Within r²SCAN, Ca3 Mg2 Nb1 O6 (C2, no. 5) is found to have a ΔE$_f$ of -2.71 eV atom⁻¹.